DFT results

an O vacancy near the interface of amorphous ZrO2 on amorphous SiO2, 0.3 Å into the amorphous ZrO2 from interface 1 / HISS (remark: one site in one model; a metastable level in HSE06; a lower structure may be missing; the same calculation in HSE06 missed its lab check) / E(+2/+1) − E$_V$, with E$_V$ of amorphous ZrO$_2$ 4.64 eV
interstitial O near the interface of amorphous ZrO2 on amorphous Al2O3, 5.1 Å into the amorphous Al2O3 from interface 2, bonded to 2 O at charge +2, bonded to 3 Al at charge -2 / HISS (remark: one site in one model; the defect moves or rebonds away from this site; not converged with the cell's size; the same calculation in HSE06 missed its lab check) / E(0/-2) − E$_V$, with E$_V$ of amorphous ZrO$_2$ 2.43 eV